DFT results

According to DFT-r2SCAN, CV₂ (P-3m1, No. 164) (+2% biaxial strain in the (11-20) plane) has a ⟨vF⟩ of 2.343 10⁵ m/s, a strain energy Es of 13.10 meV per atom and an average in-plane stress (tensile positive) of 9.446 GPa. At the vdW-DF2 level, BaAg₂SnSe₃Te (P1, No. 1) (-2% biaxial strain in the (001) plane) shows a theoretical lowest direct bandgap of 0.376 eV. According to rMS-RPBEl, Y3Pd2In3 (P-62m) (-2.4% biaxial strain in the (0001) plane) (remark: doubtful) has an electronic density of states near the Fermi level (within about 0.2 eV) of 0.698 states/eV per atom and a strain energy Es of 8.147 meV per atom. According to MACE-MPA-0 (machine-learned potential), Zr₃Cr₂C₂N₃ (R3m, No. 160) has a lowest zone-center optical phonon frequency (negative if imaginary) of -83.09 1/cm.